Computed values

formula  symmetry  method  result
monoclinic Rh2Pt5  C2/m  DFT-r2SCAN  shortest Pt–Pt bond length 2.73 Å; distance between the nearest rhodium and platinum atoms 2.73 Å
tetragonal Cs2Sr2AsP  P4mm  r2SCAN+rVV10  distance between the nearest strontium and phosphorus atoms 3.05 Å; distance between the nearest strontium and arsenic atoms 3.11 Å; distance between the nearest cesium and arsenic atoms 3.54 Å; distance between the nearest cesium and phosphorus atoms 3.56 Å